Computed values

We ran r2SCAN+D3(BJ) on monoclinic YLuGe2O7 [C2, #5] (remark: doubtful: the cell and its end members may not have kept one structure) and found that its mixing energy relative to Lu2Ge2O7 and Y2Ge2O7 in the C2/m structure is -3.062 meV per atom.